Calculated properties

monoclinic RuZr5N5 (C2/m), -1.5% uniaxial strain parallel to [100] by rMS-RPBEl => average DOS within approximately ±0.4 eV of the Fermi level 0.516 states/eV per atom